compound, symmetry, case, method, result
Y3AlO6, Cmc21, "O vacancy, site 8b at 0.16 0.02 0.27", HSE06, E(1-/2-) - E_VBM 5.93 eV; E_CBM - E(1-/2-) 0.15 eV
Mn2Te2S, "R-3m, rhombohedral", -, r²SCAN+rVV10, M_tot (monolayer) 8.06 μB per formula unit; monolayer thickness between outermost atomic centers 6.36 Å; layer strain upon isolation from the bulk -0.4 %; interlayer distance in the bulk crystal 9.78 Å; shortest interatomic distance between layers 4.06 Å